Within r²SCAN, In2GaF8 (space group C2/m) is found to have a unscreened plasma energy of free electrons of 2.64 eV, a least unscreened plasma energy over polarisations of 2.05 eV, a lowest plasmon of 2.18 eV, an interband onset of 7.03 eV, a width of clear window above plasmon of 4.86 eV and a plasmonic quality −ε1/ε2 at 633 nm of 0.00.
Within r2SCAN+rVV10, Y2AsTe (space group P63/mmc) is found to have a states at Fermi level with spin-orbit coupling of 0.44 per eV per atom.
Within r2SCAN+U, NaAlCrF6 (space group Imma, orthorhombic) is found to have a formation energy of -3.23 eV/atom.
LaScMgSn2 (space group I-4m2, tetragonal) was studied in r²SCAN, where its electrons per atom (filled shells, La 5d) equals 2.1, its band centre from the Fermi level (filled shells, La 5d) equals -1.87 eV, its electrons per atom (filled shells, La 4f) equals 0.1, its band centre from the Fermi level (filled shells, La 4f) equals -1.27 eV, its electrons per atom (filled shells, Sc 3d) equals 1.9 and its band centre from the Fermi level (filled shells, Sc 3d) equals -1.42 eV.
Mn2Cu2Al3 (space group Cmmm, orthorhombic) was studied in r²SCAN, where its nearest neighbours (Cu–Cu) equals 2.39 Å, its nearest neighbours (Mn–Cu) equals 2.52 Å, its nearest neighbours (Cu–Al) equals 2.56 Å and its nearest neighbours (Mn–Al) equals 2.70 Å.
AcNp2O8 (space group Cm, monoclinic) was studied in r2SCAN+U, where its formation energy equals -2.90 eV/atom.
HoCuS2 (space group Pnma, orthorhombic) was studied in r2SCAN shifted to the HSE06 gap, where its refractive index at 589 nm (along a) equals 2.67, its refractive index at 589 nm (along b) equals 2.84 and its refractive index at 589 nm (along c) equals 2.85.
Mg3RhIn3 (space group P6_3/mmc, hexagonal) was studied in r²SCAN, where its plasma frequency equals 4.97 eV, its rms Fermi velocity equals 7.12 ×10⁵ m/s, its resistivity times mean free path equals 15.3 ×10⁻¹⁶ Ω m², its lowest plasma frequency equals 4.57 eV, its highest plasma frequency equals 5.69 eV and its resistivity times mean free path along best axis equals 12.8 ×10⁻¹⁶ Ω m².
Within HSE06, Gd2W2O9 (space group P-1, triclinic) is found to have a calculated band gap of 4.48 eV.
AgMoSbO6 (space group P-31c, trigonal) was studied in r²SCAN, where its hole mass (in the ab plane) equals 1.8 m_e and its hole mass (along c) equals 1.4 m_e.
Ca5Ga2Ge5 (space group C2/m, monoclinic) was studied in r²SCAN, where its colour CIELAB (L*) equals 77, its colour CIELAB (a*) equals 0.00, its colour CIELAB (b*) equals 2 and its colour CIELAB (C*) equals 2.
Within r²SCAN, Mg5HfPt6 (space group Cmmm, orthorhombic) is found to have a states at Fermi level with spin-orbit coupling of 0.23 per eV per atom and a cohesive energy with spin-orbit coupling of 4.72 eV/atom.